Relaxed structures from a DFT study of interstitial O near the interface of HfO2/SiO2 on Si(110)

They can include metastable forms and reference structures, such as a clean host or a free molecule. Learned potentials proposed many of the starting structures, and made any amorphous part.

A periodic cell (H4Hf34O131Si122), relaxed in r2SCAN:
291
Lattice="10.8885 0 0 0 11.549 0 -0.6497 0.8591 35.8661" pbc="T T T"
Si 2.425 5.908 0.143
Si 6.782 4.004 0.341
Si 8.053 6.039 0.285
Si 1.232 7.992 0.259
Si 6.729 8.011 0.262
Si 7.913 10.076 0.341
Si 2.579 9.986 0.359
Si 6.513 0.42 0.524
Si 8.123 2.087 0.513
Si 2.59 2.2 0.489
Si 1.116 4.012 0.542
Si 1.218 0.304 0.632
Si 3.941 6.005 2.073
Si 5.326 7.944 2.192
Si 10.761 7.971 2.247
Si 5.376 4.114 2.272
Si 9.357 6.038 2.284
Si 3.919 9.844 2.296
Si 9.341 9.894 2.271
Si 5.202 0.258 2.412
Si 3.946 2.23 2.388
Si 9.432 2.162 2.432
Si 10.744 0.232 2.494
Si 10.706 4.109 2.453
Si 2.605 6.028 4.111
Si 6.671 4.123 4.235
Si 8.028 6.042 4.222
Si 1.2 7.933 4.199
Si 6.631 7.932 4.174
Si 2.577 9.836 4.24
Si 8.007 9.847 4.216
Si 1.257 0.231 4.324
Si 6.658 0.231 4.253
Si 2.556 2.202 4.279
Si 7.991 2.172 4.275
Si 1.22 4.133 4.312
Si 5.295 4.106 6.143
Si 3.921 6.019 6.099
Si 5.29 7.929 6.107
Si 10.755 7.931 6.149
Si 5.293 0.237 6.161
Si 10.733 0.232 6.178
Si 3.947 2.175 6.167
Si 9.38 2.17 6.191
Si 10.737 4.107 6.229
Si 9.374 6.026 6.154
Si 9.371 9.847 6.151
Si 3.947 9.852 6.158
Si 1.236 0.227 8.048
Si 6.62 7.922 8.039
Si 6.643 0.237 8.082
Si 2.587 2.163 8.085
Si 8.01 2.165 8.117
Si 1.222 4.083 8.15
Si 6.647 4.087 8.072
Si 2.589 5.998 8.075
Si 8 6.018 8.057
Si 1.238 7.937 8.069
Si 7.986 9.841 8.073
Si 2.595 9.856 8.091
Si 9.422 6.024 9.923
Si 10.703 11.757 9.882
Si 3.905 2.164 10.035
Si 9.412 2.152 10.027
Si 5.32 4.055 10.018
Si 3.927 5.959 10.041
Si -0.13 7.947 9.977
Si 5.257 7.913 9.962
Si 9.358 9.843 9.988
Si 5.282 11.78 10.001
Si -0.153 4.1 10.079
Si 3.922 9.855 10.054
Si 6.863 4.043 11.825
Si 8.099 6.017 11.819
Si 6.711 7.896 11.788
Si 1.128 11.755 11.764
Si 2.371 2.192 11.857
Si 1.254 7.891 11.884
Si 6.68 11.793 11.883
Si 8.122 2.079 11.999
Si 2.552 5.962 11.995
Si 8.041 9.842 11.957
Si 2.529 9.869 11.99
Si 1.035 4.093 12.135
Si 5.374 4.115 13.544
Si 5.157 0.461 13.634
Si 3.83 2.359 13.606
Si 5.383 8.018 13.68
Si -0.119 11.72 13.717
Si 4.068 6.022 13.812
Si 9.293 6.01 13.825
Si -0.058 7.792 13.795
Si 4.107 9.942 13.764
Si 9.504 9.695 13.854
Si 9.235 1.906 14.13
Si 10.454 4.001 14.164
O 1.253 11.845 14.685
H 5.847 0.749 14.894
H 8.303 6.232 14.917
O 6.37 8.324 14.958
O 3.275 2.798 15.133
O 5.627 3.965 15.216
O 0.863 7.803 15.194
O 3.501 5.493 15.305
O 8.771 9.333 15.297
O 8.246 1.481 15.412
O 3.866 9.717 15.391
O 0.279 4.229 15.665
Si 4.097 4.044 15.853
Si 7.284 9.223 15.932
O 6.845 10.781 16.094
Si 1.252 11.526 16.258
O 0.431 10.14 16.408
Si 7.61 0.575 16.623
Si 0.935 8.611 16.584
Si 3.451 9.915 16.917
O 0.483 1.141 17.009
O 2.692 11.351 16.96
Si -0.114 4.495 17.199
O 2.429 8.676 17.21
O 9.421 5.385 17.349
O 4.036 3.923 17.442
O 7.196 8.485 17.35
O 6.518 1.394 17.523
O 8.778 11.634 17.641
O -0.042 7.995 17.686
O 10.413 3.164 18.039
O 1.081 5.24 18.006
O 4.542 9.927 18.114
Si 0.462 1.915 18.403
O 7.052 5.864 18.617
Si 8.641 5.739 18.699
O 1.927 2.287 19.006
Si 6.5 1.776 19.107
O 8.979 7.312 19.165
Hf 6.846 7.914 19.171
Si 10.479 7.983 19.239
O 7.304 3.136 19.338
Hf 3.637 3.688 19.35
Hf 9.107 11.114 19.497
O -0.126 0.999 19.643
Si 1.254 5.53 19.614
O 4.767 7.886 19.649
O 4.99 2.032 19.744
Si 4.222 9.464 19.658
O 2.84 5.568 19.861
O 7.702 9.602 19.88
O 7.244 0.587 19.973
O 0.583 6.967 20.003
O 10.373 9.426 19.966
O 8.992 4.962 20.08
O 2.721 9.782 20.114
O 0.579 4.339 20.468
O 5.019 4.744 20.49
Hf 6.993 4.52 20.72
O 5.213 10.093 20.768
O 6.694 6.686 20.991
Hf 1.6 1.441 21.07
O 2.983 2.934 21.141
Hf 4.467 6.603 21.389
O 9.027 11.269 21.54
Hf 6.902 10.738 21.612
O 3.167 12.005 21.779
Hf 10.089 4.614 21.91
Hf 4.578 2.079 21.981
O 3.072 7.936 21.995
O 0.713 11.171 21.992
O 6.382 3.03 22.053
O 9.543 7.421 22.085
Hf 2.481 9.97 22.128
Hf 9.986 9.403 22.225
O 8.073 4.995 22.524
O 7.783 9.177 22.582
O 5.65 11.986 22.629
O 9.431 2.831 22.672
O 1 2.134 22.825
O 3.382 5.54 22.772
Hf 7.72 7.098 22.784
O 0.939 8.756 22.94
O 0.509 5.51 22.97
O 5.592 7.37 23.074
Hf 10.121 0.844 23.229
Hf 1.769 6.947 23.428
O 3.742 2.861 23.718
Hf 7.566 2.875 23.745
O 3.785 9.997 23.739
O 8.222 0.944 23.893
O 9.776 10.44 23.903
O 5.955 4.655 24.426
Hf 3.991 4.805 24.514
Hf 4.872 8.461 24.59
O 6.297 10.096 24.625
Hf 4.973 11.645 24.577
Hf 1.893 2.257 24.739
O 8.285 6.735 24.738
O 6.033 1.853 24.794
O 3.323 7.096 24.794
O 0.17 1.121 25.009
O 2.048 4.239 25.244
O 3.132 0.747 25.256
O 0.64 6.744 25.325
Hf 8.294 10.478 25.431
O 7.936 3.496 25.641
Hf 7.111 5.418 26
O 5.828 7.054 25.984
Hf 9.764 7.288 26.085
O 9.806 9.193 26.071
O 8.859 11.983 26.485
O 3.857 5.369 26.627
O 4.488 9.22 26.563
O 5.273 11.785 26.637
Hf 6.427 2.315 26.743
Hf 1.695 5.607 26.785
O 1.584 2.025 26.896
Hf -0.115 12.06 27.049
O 7.371 9.743 27.073
O 4.388 2.529 27.207
O 8.548 6.091 27.303
O 1.71 10.825 27.3
Hf 3.235 0.763 27.411
O 6.202 4.254 27.399
Hf 4.399 7.31 27.417
O 2.393 7.506 27.444
O 0.105 4.587 27.569
O -0.156 7.3 27.935
Hf 5.711 10.164 27.889
Hf 1.02 8.984 28.057
Hf 4.371 4.162 28.418
O 6.841 1.608 28.51
O -0.457 1.733 28.497
O 2.429 4.52 28.469
O -0.493 10.453 28.482
Hf 1.016 3.005 28.741
O 5.282 8.485 28.908
Hf 9.733 5.623 28.963
O 4.839 6.057 29.013
O 4.283 11.396 29.011
O 2.614 1.78 29.276
O 8.222 4.563 29.713
O 8.062 11.264 29.68
O 1.695 8.689 29.805
Si 9.535 10.619 29.855
Si 7.317 1.123 29.964
O 0.187 4.349 30.142
O 4.663 3.266 30.312
O 9.243 9.139 30.327
Hf 4.099 1.096 30.594
O 9.664 6.699 30.63
Hf 5.298 7.236 30.612
O 8.331 2.154 30.654
O 6.023 0.878 30.896
O -0.444 11.446 30.901
O 7.167 7.587 30.997
Si 8.152 3.707 31.075
Si 8.743 7.888 31.19
Si 2.285 8.32 31.261
O 3.879 8.41 31.32
O 0.436 2.294 31.573
Si 0.037 3.873 31.704
Si 5.173 4.039 31.702
O 4.825 5.592 31.676
O 1.843 6.87 31.819
O 6.768 3.877 31.884
Si -0.172 0.88 32.136
O 9.374 4.052 32.108
O 1.437 9.459 32.096
O 3.357 11.753 32.193
O 1.067 4.595 32.715
O 8.934 8.313 32.742
O 4.396 3.133 32.823
O 9.34 1.12 32.946
O 0.935 11.851 33.149
Si 1.302 6.15 33.156
Si 2.385 11.18 33.346
O 2.175 9.53 33.374
O -0.146 6.678 33.602
Si 9.614 7.721 34.06
O 2.289 6.39 34.441
Si 8.995 1.176 34.515
Si 4.36 3.108 34.453
O 8.179 2.524 34.923
O 2.821 3.105 34.949
O 5.122 4.465 34.943
O 8.501 6.923 34.924
H 5.166 8.842 34.944
O -0.579 8.899 34.935
O 2.863 11.297 34.9
O 8.194 11.362 34.9
O 5.072 1.753 34.997
O -0.485 1.268 35.262
H -0.478 4.683 35.271

A periodic cell (H4Hf34O131Si122), relaxed in r2SCAN:
291
Lattice="10.8885 0 0 0 11.549 0 -0.6497 0.8591 35.8661" pbc="T T T"
Si 2.394 5.848 0.174
Si 8.011 5.986 0.246
Si 6.697 7.96 0.245
Si 6.743 3.948 0.315
Si 1.164 7.896 0.331
Si 2.518 9.851 0.28
Si 7.896 10.019 0.326
Si 2.579 2.119 0.439
Si 6.486 0.353 0.51
Si 8.081 2.037 0.509
Si 1.101 3.929 0.514
Si 1.211 0.22 0.562
Si 3.915 5.955 2.08
Si 5.343 4.059 2.25
Si 5.296 7.898 2.176
Si 3.875 9.789 2.235
Si 9.32 5.962 2.254
Si 10.705 7.899 2.285
Si 9.317 9.841 2.26
Si 5.168 0.196 2.39
Si 9.418 2.09 2.41
Si 3.92 2.171 2.352
Si 10.687 4.041 2.425
Si 10.748 0.163 2.451
Si 2.579 5.977 4.112
Si 6.628 0.177 4.235
Si 6.646 4.062 4.212
Si 7.998 5.982 4.197
Si 1.175 7.88 4.209
Si 6.608 7.882 4.155
Si 2.554 9.784 4.205
Si 7.982 9.799 4.204
Si 1.235 0.178 4.301
Si 2.533 2.15 4.252
Si 7.973 2.111 4.254
Si 1.194 4.079 4.293
Si 5.269 0.191 6.145
Si 3.922 2.129 6.146
Si 5.275 4.055 6.126
Si 3.903 5.971 6.092
Si 9.348 5.979 6.133
Si 5.271 7.883 6.093
Si 3.924 9.804 6.131
Si 9.348 9.803 6.14
Si 10.712 0.186 6.159
Si 9.356 2.122 6.175
Si 10.714 4.06 6.212
Si 10.729 7.885 6.151
Si 7.98 5.978 8.042
Si 6.6 7.883 8.028
Si 1.217 11.736 8.031
Si 6.621 0.198 8.068
Si 2.565 2.125 8.069
Si 7.991 2.125 8.105
Si 1.2 4.044 8.136
Si 6.627 4.046 8.057
Si 2.57 5.958 8.068
Si 1.218 7.897 8.066
Si 2.576 9.816 8.073
Si 7.966 9.803 8.063
Si 9.404 5.992 9.91
Si 10.687 11.724 9.871
Si 3.885 2.134 10.022
Si 9.395 2.119 10.016
Si 5.303 4.024 10.006
Si 3.909 5.927 10.034
Si -0.147 7.915 9.975
Si 5.241 7.881 9.955
Si 3.903 9.823 10.041
Si 9.34 9.812 9.979
Si 5.263 11.749 9.989
Si -0.171 4.069 10.069
Si 2.356 2.167 11.849
Si 6.847 4.017 11.812
Si 8.084 5.993 11.809
Si 6.695 7.873 11.784
Si 1.113 11.729 11.755
Si 1.237 7.867 11.883
Si 8.027 9.819 11.949
Si 6.664 11.768 11.87
Si 8.107 2.055 11.99
Si 2.538 5.938 11.991
Si 2.515 9.843 11.982
Si 1.019 4.069 12.129
Si 5.36 4.094 13.534
Si 5.143 0.44 13.622
Si 3.816 2.339 13.6
Si 5.376 8.002 13.685
Si -0.132 11.71 13.711
Si 4.059 6.004 13.808
Si 9.278 5.997 13.817
Si -0.074 7.781 13.798
Si 4.095 9.923 13.762
Si 9.49 9.686 13.85
Si 9.222 1.896 14.125
Si 10.441 3.991 14.162
O 1.241 11.849 14.675
H 5.845 0.723 14.876
H 8.282 6.215 14.905
O 6.362 8.323 14.96
O 3.266 2.779 15.13
O 5.617 3.945 15.205
O 0.847 7.803 15.197
O 3.492 5.473 15.298
O 8.758 9.332 15.295
O 8.234 1.475 15.407
O 3.863 9.707 15.391
O 0.264 4.229 15.662
Si 4.09 4.026 15.849
Si 7.273 9.224 15.937
O 6.836 10.783 16.104
Si 1.25 11.534 16.25
O 0.426 10.149 16.399
Si 7.605 0.577 16.629
Si 0.925 8.62 16.583
Si 3.446 9.916 16.918
O 2.693 11.355 16.946
O 0.492 1.154 17.006
Si -0.122 4.504 17.199
O 2.419 8.682 17.21
O 9.413 5.394 17.349
O 4.036 3.915 17.438
O 7.189 8.49 17.358
O 6.52 1.405 17.53
O 8.779 11.641 17.641
O -0.052 8.012 17.689
O 10.414 3.172 18.04
O 1.071 5.255 18.002
O 4.534 9.933 18.118
Si 0.47 1.928 18.402
O 7.054 5.88 18.633
Si 8.644 5.756 18.704
O 1.931 2.309 19.008
Si 6.506 1.796 19.113
O 8.983 7.33 19.169
Hf 6.853 7.933 19.188
Si 10.482 8.002 19.245
O 7.308 3.158 19.34
Hf 3.648 3.715 19.355
Hf 9.113 11.129 19.501
O -0.116 1.01 19.641
Si 1.256 5.547 19.61
O 4.777 7.908 19.671
Si 4.231 9.485 19.671
O 4.998 2.055 19.753
O 2.842 5.583 19.849
O 7.71 9.619 19.897
O 7.251 0.608 19.981
O 0.591 6.986 20
O 10.381 9.447 19.97
O 9.002 4.981 20.083
O 2.731 9.797 20.132
O 0.584 4.364 20.478
O 5.027 4.776 20.499
Hf 7.002 4.546 20.724
O 5.228 10.124 20.771
O 6.711 6.716 21.006
Hf 1.609 1.466 21.069
O 2.99 2.962 21.142
Hf 4.494 6.633 21.42
O 9.037 11.294 21.537
Hf 6.912 10.771 21.63
O 3.174 12.032 21.779
Hf 10.098 4.653 21.921
Hf 4.583 2.107 21.987
O 3.099 7.964 22.028
O 0.723 11.204 21.994
O 6.39 3.052 22.055
O 9.552 7.452 22.076
Hf 2.491 9.998 22.143
Hf 10 9.438 22.235
O 8.08 5.023 22.527
O 7.803 9.215 22.614
O 5.642 12.012 22.642
O 9.441 2.869 22.677
O 1.017 2.17 22.826
O 3.405 5.565 22.795
Hf 7.744 7.126 22.804
O 0.95 8.778 22.945
O 0.517 5.543 22.995
O 5.617 7.382 23.097
Hf 10.139 0.884 23.229
Hf 1.784 6.971 23.453
O 3.757 2.894 23.729
Hf 7.575 2.905 23.746
O 3.785 10.025 23.759
O 8.222 0.963 23.867
O 9.806 10.501 23.899
O 5.996 4.653 24.435
Hf 4.03 4.839 24.539
Hf 4.873 8.485 24.609
O 6.288 10.138 24.615
Hf 4.974 11.68 24.594
Hf 1.896 2.32 24.739
O 8.356 6.738 24.74
O 6.06 1.859 24.813
O 3.337 7.106 24.829
O 0.156 1.203 25.02
O 3.117 0.782 25.249
O 2.083 4.291 25.27
O 0.696 6.814 25.359
Hf 8.268 10.549 25.396
O 7.98 3.508 25.642
Hf 7.18 5.444 25.994
O 5.871 7.038 25.972
O 9.717 9.242 26.006
Hf 9.808 7.361 26.11
O 8.813 12.057 26.491
O 4.548 9.183 26.555
O 3.893 5.409 26.657
O 5.25 11.812 26.692
Hf 6.475 2.349 26.752
Hf 1.752 5.689 26.819
O 1.599 2.067 26.903
O 7.363 9.81 27.04
Hf -0.147 12.088 27.044
O 4.413 2.567 27.161
O 1.608 10.853 27.223
O 8.607 6.142 27.318
Hf 3.229 0.804 27.369
O 6.244 4.294 27.384
Hf 4.483 7.318 27.454
O 0.164 4.658 27.591
O 2.468 7.555 27.617
Hf 5.732 10.172 27.922
O -0.098 7.426 27.962
Hf 1.122 9.081 28.232
Hf 4.414 4.174 28.401
O -0.406 1.761 28.52
O 2.474 4.543 28.482
O 10.352 10.465 28.485
O 6.787 1.781 28.59
Hf 1.071 3.034 28.733
O 3.624 10.764 28.67
O 5.453 8.443 28.907
Hf 9.796 5.7 28.973
O 4.882 6.044 29.059
O 2.742 1.799 29.299
O 4.705 11.413 29.442
O 8.019 11.393 29.651
O 8.265 4.691 29.755
Si 9.458 10.667 29.83
Si 7.317 1.258 30.009
O 0.212 4.353 30.143
O 1.624 8.972 30.08
O 4.705 3.415 30.342
O 9.047 9.218 30.314
O 9.77 6.81 30.617
Hf 5.35 7.231 30.634
O 8.383 2.269 30.658
Hf 4.143 1.358 30.818
O -0.5 11.468 30.882
O 6.073 1.085 31.032
Si 8.197 3.817 31.103
O 7.216 7.481 31.102
Si 8.764 7.918 31.2
O 3.961 8.443 31.272
Si 2.371 8.518 31.454
O 0.43 2.315 31.638
Si 0.075 3.91 31.713
Si 5.217 4.134 31.748
O 4.806 5.66 31.806
O 6.812 3.987 31.92
O 1.814 7.062 31.905
Si -0.238 0.897 32.123
O 9.423 4.14 32.14
O 3.295 11.876 32.242
O 2.027 9.544 32.646
O 1.146 4.663 32.662
O 9.027 8.363 32.737
O 4.439 3.062 32.764
O 9.267 1.128 32.923
O 0.831 11.781 33.122
Si 1.31 6.21 33.168
Si 2.265 11.047 33.173
O -0.165 6.627 33.654
Si 9.59 7.684 34.066
Si 4.348 3.017 34.415
Si 8.946 1.151 34.496
O 2.288 6.42 34.468
O 2.724 10.932 34.734
O 8.119 2.489 34.909
O 2.803 3.031 34.886
O 5.11 4.374 34.9
O 8.42 6.886 34.85
H 5.137 8.8 34.926
O 8.168 11.323 34.884
O 5.032 1.654 34.971
O -0.635 8.831 34.999
O -0.531 1.258 35.235
H -0.498 4.62 35.245

A periodic cell (H4Hf34O131Si122), relaxed in r2SCAN:
291
Lattice="10.8885 0 0 0 11.549 0 -0.6497 0.8591 35.8661" pbc="T T T"
Si 2.39 5.88 0.176
Si 8.03 6.053 0.206
Si 6.7 8.013 0.243
Si 6.775 4.001 0.297
Si 1.173 7.942 0.316
Si 2.524 9.897 0.265
Si 7.901 10.072 0.318
Si 1.211 0.265 0.527
Si 6.493 0.417 0.486
Si 8.11 2.079 0.47
Si 2.571 2.172 0.456
Si 1.09 3.976 0.535
Si 3.928 5.993 2.074
Si 5.369 4.103 2.243
Si 9.328 6.012 2.232
Si 5.303 7.941 2.175
Si 3.889 9.838 2.221
Si 10.715 7.946 2.275
Si 9.317 9.884 2.257
Si 5.187 0.243 2.379
Si 10.748 0.207 2.422
Si 9.416 2.133 2.397
Si 3.934 2.217 2.355
Si 10.68 4.086 2.44
Si 2.592 6.015 4.108
Si 6.635 0.217 4.234
Si 6.658 4.103 4.213
Si 8.008 6.026 4.185
Si 1.188 7.922 4.201
Si 6.615 7.923 4.157
Si 2.567 9.828 4.195
Si 7.991 9.839 4.207
Si 1.242 0.22 4.279
Si 7.981 2.149 4.251
Si 2.546 2.191 4.253
Si 1.203 4.119 4.297
Si 5.279 0.228 6.147
Si 5.289 4.092 6.129
Si 3.914 6.008 6.093
Si 9.361 6.018 6.126
Si 5.281 7.921 6.099
Si 3.932 9.843 6.131
Si 9.362 9.84 6.142
Si 10.728 0.223 6.151
Si 3.933 2.166 6.15
Si 9.369 2.158 6.174
Si 10.726 4.097 6.217
Si 10.746 7.923 6.151
Si 1.229 0.22 8.033
Si 7.996 6.014 8.042
Si 6.613 7.918 8.037
Si 6.636 0.231 8.069
Si 2.578 2.158 8.075
Si 8.008 2.156 8.11
Si 1.212 4.079 8.143
Si 6.644 4.079 8.061
Si 2.585 5.992 8.071
Si 1.232 7.931 8.073
Si 2.59 9.85 8.08
Si 7.982 9.836 8.07
Si 9.419 6.028 9.917
Si 10.707 11.751 9.883
Si 9.412 2.147 10.027
Si 3.901 2.161 10.026
Si 5.32 4.052 10.013
Si 3.925 5.957 10.038
Si -0.127 7.948 9.991
Si 5.258 7.912 9.972
Si 9.355 9.841 9.991
Si 5.281 11.777 9.992
Si -0.158 4.1 10.078
Si 3.918 9.852 10.054
Si 6.869 4.042 11.821
Si 8.098 6.024 11.818
Si 6.703 7.903 11.814
Si 1.131 11.747 11.774
Si 2.368 2.19 11.852
Si 1.255 7.901 11.911
Si 6.687 11.793 11.87
Si 8.13 2.077 12.008
Si 2.549 5.968 11.992
Si 8.047 9.84 11.969
Si 2.55 9.872 12.016
Si 1.034 4.093 12.137
Si 5.372 4.127 13.532
Si 5.181 0.484 13.628
Si 3.833 2.367 13.595
Si 5.392 8.027 13.729
Si -0.112 11.708 13.737
Si 4.068 6.035 13.806
Si 9.296 6.011 13.825
Si -0.047 7.791 13.837
Si 4.137 9.969 13.811
Si 9.502 9.688 13.884
Si 9.245 1.899 14.152
Si 10.452 4.002 14.17
O 1.259 11.815 14.709
H 5.905 0.807 14.862
H 8.296 6.226 14.91
O 6.367 8.299 15.029
O 3.274 2.801 15.123
O 5.623 3.976 15.205
O 0.863 7.798 15.245
O 3.489 5.497 15.29
O 8.761 9.327 15.324
O 8.278 1.477 15.453
O 3.931 9.806 15.45
O 0.261 4.245 15.678
Si 4.091 4.053 15.836
Si 7.279 9.234 15.978
O 6.839 10.798 16.089
Si 1.246 11.522 16.288
O 0.44 10.129 16.457
Si 0.979 8.611 16.634
Si 7.625 0.565 16.654
O 0.451 1.143 17.005
Si 3.486 9.966 16.976
O 2.677 11.377 17.016
Si -0.158 4.504 17.207
O 2.488 8.698 17.219
O 9.384 5.409 17.344
O 4.033 3.948 17.425
O 7.203 8.564 17.433
O 6.552 1.387 17.573
O 8.771 11.578 17.676
O 0.054 7.991 17.779
O 10.362 3.163 18.029
O 1.019 5.239 18.044
O 4.566 10.007 18.186
Si 0.434 1.93 18.394
Si 8.65 5.79 18.712
O 7.056 5.914 18.683
O 1.901 2.327 18.981
Si 6.531 1.796 19.15
O 9.001 7.358 19.173
Hf 3.646 3.753 19.334
Hf 6.88 7.976 19.265
Si 10.515 7.99 19.317
O 7.32 3.168 19.355
Hf 9.109 11.078 19.538
O -0.135 1.014 19.647
O 5.001 2.072 19.743
Si 1.212 5.497 19.654
O 4.808 7.964 19.727
Si 4.296 9.557 19.748
O 2.798 5.57 19.858
O 10.415 9.428 20.049
O 7.279 0.629 20.056
O 9.015 5.005 20.083
O 0.545 6.921 20.101
O 7.741 9.61 20.053
O 2.772 9.805 20.172
O 0.556 4.292 20.51
O 5.018 4.845 20.455
Hf 6.991 4.59 20.696
O 5.294 10.175 20.857
Hf 1.573 1.511 21.041
O 2.955 2.996 21.113
O 6.729 6.763 21.069
Hf 4.519 6.675 21.448
O 9.098 11.255 21.565
Hf 6.967 10.883 21.812
O 3.116 12.052 21.75
Hf 4.547 2.117 21.924
Hf 10.064 4.637 21.937
O 6.324 3.1 22.026
O 0.697 11.228 22.034
O 9.489 7.489 22.143
O 3.114 7.98 22.098
Hf 2.435 10.02 22.151
Hf 9.986 9.455 22.365
O 8.044 5.028 22.482
O 9.357 2.873 22.698
O 5.526 12.066 22.654
O 0.953 2.202 22.796
O 3.435 5.556 22.791
Hf 7.741 7.086 22.924
O 7.861 9.311 22.876
O 0.496 5.546 22.989
O 0.934 8.764 22.981
O 5.624 7.395 23.143
Hf 10.086 0.912 23.161
O 8.011 0.827 23.536
Hf 1.782 6.949 23.47
O 3.753 2.82 23.726
Hf 7.483 2.872 23.718
O 3.65 10.039 23.803
O 9.887 10.64 24.032
O 6.031 4.562 24.423
Hf 4.067 4.76 24.494
O 6.121 10.18 24.516
Hf 4.782 8.508 24.601
Hf 4.756 11.748 24.556
Hf 1.78 2.34 24.737
O 8.438 6.336 24.733
O 6.037 1.812 24.886
O 3.324 7.041 24.891
O -0.061 1.42 24.997
O 2.921 0.789 25.246
O 2.115 4.292 25.222
Hf 8.055 10.516 25.189
O 0.737 6.836 25.361
O 8.037 3.406 25.582
O 9.157 8.887 25.574
O 5.979 6.984 25.936
Hf 7.189 5.271 26.046
Hf 9.772 7.197 26.086
O 8.419 0.756 26.266
O 4.055 5.304 26.605
O 4.616 9.122 26.552
O 5.042 11.681 26.572
Hf 1.883 5.69 26.743
Hf 6.66 2.04 26.766
O 1.494 2.085 26.874
Hf 10.309 0.863 26.98
O 7.307 10.037 26.991
O 2.455 10.221 27.041
O 4.433 2.386 27.328
Hf 3.133 0.784 27.432
O 8.57 6.086 27.37
Hf 4.641 7.281 27.423
O 6.407 3.961 27.457
O 0.218 4.869 27.561
O 1.275 10.947 27.637
O 2.582 7.415 27.693
O -0.158 7.578 27.929
Hf 5.703 10.308 27.947
O 10.151 2.241 28.265
Hf 1.298 8.897 28.28
O 9.872 10.897 28.264
Hf 4.512 4.106 28.352
O 2.537 4.493 28.388
O 6.653 0.967 28.516
Hf 1.036 3.124 28.639
O 5.42 8.509 28.896
Hf 9.785 5.677 29.005
O 5.155 5.99 28.955
O 4.135 11.422 29.057
O 2.443 1.801 29.293
O 8.27 4.645 29.758
Si 9.433 10.722 29.795
Si 7.135 0.952 30.076
O 1.853 8.898 30.108
O 0.211 4.312 30.154
O 9.585 9.174 30.171
O 7.89 11.067 30.158
O 4.636 3.284 30.283
O 8.163 2.139 30.423
Hf 3.946 1.151 30.595
Hf 5.53 7.212 30.56
O 9.864 6.752 30.651
O -0.458 11.622 30.702
O 7.395 7.69 30.877
O 5.853 0.926 31.03
Si 8.135 3.652 31.016
Si 8.962 8.003 31.105
O 4.125 8.318 31.35
Si 2.534 8.398 31.507
O 4.952 5.601 31.638
O 0.497 2.272 31.74
Si 0.052 3.837 31.72
Si 5.188 4.029 31.671
O 6.773 3.795 31.863
O 1.91 6.952 31.895
Si -0.231 0.851 32.087
O 9.364 3.919 32.062
O 3.168 11.788 32.131
O 1.042 4.646 32.703
O 9.107 8.468 32.653
O 2.143 9.395 32.71
O 4.364 3.155 32.787
O 9.249 1.085 32.858
O 0.734 11.546 33.043
Si 2.23 10.948 33.137
Si 1.295 6.188 33.169
O -0.162 6.701 33.614
Si 9.607 7.778 34.012
Si 8.976 1.164 34.449
Si 4.331 3.1 34.417
O 2.265 6.401 34.476
O 2.699 10.971 34.698
O 8.4 7.008 34.774
O 8.163 2.506 34.882
O 2.792 3.111 34.913
O 5.106 4.447 34.914
H 5.134 8.852 34.928
O 8.206 11.35 34.892
O 5.019 1.732 34.969
O -0.615 8.897 34.974
O -0.468 1.291 35.135
H -0.508 4.682 35.26
